We ran LAK with a full core hole on r2SCAN geometries on an O atom (neighbours Ga at 1.80 Å (which has 4 O), Ga at 1.92 Å (6 O), Zn at 1.95 Å (4 O)) in amorphous Ga-Zn-O with Ga:Zn = 5:1 (pristine structure from quench run 7, 1 eV line broadening, absolute energy scale set by the measured peak of ZnO) (remark: such values missed their lab check; a learned potential made the glass) and found that its onset energy of the oxygen K-edge NEXAFS spectrum at the 0.25 Mb level is 532.51 eV, its center of gravity of the O K-edge absorption from 528 to 548 eV is 539.02 eV, its E_peak (O K-edge XAS, peak 1 of 3) is 535.5 eV, its O K-edge photoabsorption peak location (no. 2 of 3) is 538.5 eV and its O K-edge absorption peak energy (3rd of 3 peaks) is 546.4 eV.

We ran r2SCAN with half a core hole on an O atom (neighbours Ga at 1.86 Å (which has 4 O), Ga at 1.88 Å (5 O), Ga at 1.95 Å (5 O)) in glassy Ga2O3 (pristine structure from quench run 6, 1 eV line broadening, absolute energy scale set by the measured peak of ZnO) (remark: such values missed their lab check; a learned potential made the glass) and found that its onset energy of the oxygen K-edge NEXAFS spectrum at the 0.25 Mb level is 533.11 eV, its center of gravity of the O K-edge absorption from 528 to 548 eV is 539.30 eV, its E_peak (O K-edge XAS, peak 1 of 2) is 538.1 eV and its O K-edge photoabsorption peak location (no. 2 of 2) is 542.1 eV.

We ran r2SCAN with a full core hole on an O atom (neighbours Zn at 1.88 Å (which has 3 O), Zn at 2.03 Å (4 O), Zn at 2.03 Å (5 O), In at 2.15 Å (6 O)) in amorphous In-Zn oxide (In:Zn = 1:5) (defect-free, quenched sample 6, 1 eV broadening, energy scale calibrated to ZnO's measured peak) (remark: such values missed their lab check; a learned potential made the glass) and found that its onset energy of the oxygen K-edge NEXAFS spectrum at the 0.25 Mb level is 531.74 eV, its center of gravity of the O K-edge absorption from 528 to 548 eV is 538.84 eV, its E_peak (O K-edge XAS, peak 1 of 3) is 534.4 eV, its O K-edge photoabsorption peak location (no. 2 of 3) is 538.1 eV and its O K-edge absorption peak energy (3rd of 3 peaks) is 543.2 eV.

We ran r2SCAN with half a core hole on an O atom (neighbours In at 2.09 Å (which has 6 O), In at 2.10 Å (5 O), In at 2.30 Å (6 O)) in a-InGaZnO4 (cooling rate 270 K/ps) (no defects, quench no. 8, restructured to lower energy, spectral broadening 1 eV, energy calibration based on the experimental peak position of ZnO) (remark: such values missed their lab check; a learned potential made the glass) and found that its onset energy of the oxygen K-edge NEXAFS spectrum at the 0.25 Mb level is 530.90 eV, its center of gravity of the O K-edge absorption from 528 to 548 eV is 538.34 eV, its E_peak (O K-edge XAS, peak 1 of 4) is 532.9 eV, its O K-edge photoabsorption peak location (no. 2 of 4) is 535.6 eV, its O K-edge absorption peak energy (3rd of 4 peaks) is 537.7 eV and its O K-edge XANES peak energy (peak 4 of 4) is 543.5 eV.